Calculated properties

the PbI2/In2Se3-up vdW heterojunction was studied in r²SCAN+rVV10, where its areal binding energy equals 10.1 meV/Å², its interlayer distance equals 3.59 angstrom and its interlayer dipole step equals -0.103 eV.
orthorhombic HfGeTe4(010) on a cubic GaAs(110) substrate was studied in r²SCAN+rVV10, where its interface separation energy equals 0.333 J/m2, its closest atomic contact across the interface equals 3.03 angstrom and its dipole potential step across the interface equals -0.461 eV.
Within r²SCAN+rVV10, tetragonal Cs2HgO2(110) on a hexagonal ZnO(11-20) substrate is found to have an interface separation energy of 0.815 J/m2, a closest atomic contact across the interface of 1.92 angstrom and a dipole potential step across the interface of -2.33 eV.
Within r²SCAN+rVV10, orthorhombic BaPd(010) on a cubic CdTe(110) substrate (remark: this method failed a lab check: work of separation) is found to have an interface separation energy of 1.18 J/m2.
Within r²SCAN+rVV10 with HSE06 band edges, the pyrite-type PdAs2(100)/zircon-type HfSiO4(110) interface (remark: this method failed a lab check: a barrier's change between two metals on one substrate) is found to have an electron Schottky barrier of 3.08 eV and a hole Schottky barrier of 4.21 eV.
Within r²SCAN+rVV10, tetragonal CrO2(110) on a monoclinic AlWO4(20-1) substrate is found to have a closest atomic contact across the interface of 1.83 angstrom and a dipole potential step across the interface of -0.512 eV.
Sc4In2O9 [P-3c1] was studied in G0W0 with the Bethe-Salpeter equation (from r²SCAN), where its calculated optical gap E_opt from G_0W_0 plus the Bethe-Salpeter equation equals 5.54 eV, its lowest direct exciton energy (G0W0+BSE) equals 5.54 eV and its calculated binding energy of the exciton associated with the optical gap equals 0.31 eV.
I4/mmm Ba2PbO4(110) on Pm-3m KHgF3(100), fit 4 was studied in r²SCAN+rVV10 with HSE06 band edges, where its valence band step from the substrate to the film equals 0.765 eV and its conduction band step from the substrate to the film equals 1.01 eV.
Within r²SCAN+rVV10, P6/mmm NdGa2(0001) on Ama2 Sr2GeSe4(010), fit 2 is found to have a closest atomic contact across the interface of 2.57 angstrom and a dipole potential step across the interface of 1.05 eV.
I4/mcm W5Si3(101) on P212121 BaSiO3(001) was studied in r²SCAN+rVV10 (remark: this method failed a lab check: work of separation), where its interface separation energy equals 1.48 J/m2.
Within r²SCAN+rVV10, cubic MgAu(100) on an orthorhombic NiSi(011) substrate, lattice match 2 is found to have an interface separation energy of 2.54 J/m2, a closest atomic contact across the interface of 2.52 angstrom and a contact potential difference of 0.0668 eV.
I41/amd YSi2(001) on Fm-3m ThGe(100) was studied in r²SCAN+rVV10, where its interface separation energy equals 1.87 J/m2, its closest atomic contact across the interface equals 2.48 angstrom and its contact potential difference equals 0.759 eV.
the WSi2/In2AsP(110) interface was studied in r²SCAN, where its interfacial energy equals 1.98 J/m2.
Mo in Cu at 500 K was studied in r²SCAN, where its ΔG_seg at grain boundaries equals -0.455 eV, its strongest segregation energy equals -0.563 eV and its solute-induced volume change ΔV per solute atom equals 5.63 Å3.
Within HSE06+SOC, the junction between InAs1−xPx (x = 0.4375) and InxGa1−xAs (x = 0.75), strained to In0.6875Ga0.3125As (110) is found to have a conduction band step from the first layer to the second layer of -0.178 eV, a valence band step from the second layer to the first layer of -0.153 eV, a calculated bandgap of the first layer of 0.769 eV and a calculated bandgap of the second layer of 0.439 eV.
orthorhombic Mo2C(111) on a fcc Cu(100) substrate was studied in r²SCAN+rVV10, where its interface separation energy equals 3.66 J/m2, its closest atomic contact across the interface equals 2.05 angstrom and its contact potential difference equals -0.564 eV.
Within r²SCAN+rVV10, Immm RbO(011) on C2/m Al2O3(100) is found to have an interface separation energy of 0.244 J/m2, a closest atomic contact across the interface of 2.98 angstrom and a dipole potential step across the interface of -0.663 eV.
Within r²SCAN+rVV10, tetragonal CuGaSe2(101) on a cubic PbF2(110) substrate is found to have an interface separation energy of 0.531 J/m2, a closest atomic contact across the interface of 1.84 angstrom and a dipole potential step across the interface of 1.52 eV.
the HfS2/TeO2 vdW heterojunction was studied in r²SCAN+rVV10, where its areal binding energy equals 14.5 meV/Å², its interlayer distance equals 3.05 angstrom and its interlayer dipole step equals 0.0468 eV.
monoclinic Cs2Mg3H8 [C2/m] was studied in r²SCAN, where its formation energy equals -0.29 eV/atom.
the junction between Si1−xGex (x = 0.65625) and Si0.71875Ge0.15625Sn0.125, strained to Ge (001) was studied in HSE06+SOC, where its conduction band step from the first layer to the second layer equals -0.174 eV, its valence band step from the second layer to the first layer equals 0.140 eV, its calculated bandgap of the first layer equals 0.737 eV and its calculated bandgap of the second layer equals 0.703 eV.
face-centered cubic Ag(111) on a hexagonal Y5Ge3(0001) substrate was studied in r²SCAN+rVV10, where its interface separation energy equals 1.87 J/m2, its closest atomic contact across the interface equals 2.66 angstrom and its contact potential difference equals 2.14 eV.
Within r²SCAN+rVV10, monoclinic Cu2SiS3(010) on a cubic InAs(110) substrate is found to have an interface separation energy of 0.564 J/m2, a closest atomic contact across the interface of 2.35 angstrom and a dipole potential step across the interface of 0.570 eV.
rhombohedral KLuS2(0001) on an orthorhombic Bi2O2S(021) substrate was studied in r²SCAN+rVV10, where its interface separation energy equals 0.719 J/m2, its closest atomic contact across the interface equals 2.60 angstrom and its dipole potential step across the interface equals -2.42 eV.